Calculated properties

1. Hf4AlC2Se (P-6m2): r²SCAN a-axis lattice constant 3.345 angstrom, c lattice constant 13.34 angstrom, D$_{calc}$ 10.85 g/cm^3, mean distance to the closest neighbouring atom 2.425 angstrom, min. Se–1NN distance 2.741 angstrom, longest Se bond length in the first coordination shell 2.741 angstrom
2. hexagonal Mg$_{4}$PtPdGe$_{2}$ (P$\bar{6}$m2, hexagonal): r²SCAN a-axis lattice constant 4.379 angstrom, c lattice constant 8.499 angstrom, D$_{calc}$ 6.399 g/cm^3, mean distance to the closest neighbouring atom 2.679 angstrom